formula	symmetry	functional	magnetic moment per atom [Bohr magnetons per atom]
Mn3VSe8	P-3m1	HSE06 hybrid DFT	0.84
Ba2MoCuN	P4/mmm	r2SCAN meta-GGA	0.43
TiP	P-6m2	DFT (PBEsol)	0.35
tetragonal gadolinium oxybromide	P4/nmm	r2SCAN meta-GGA	2.33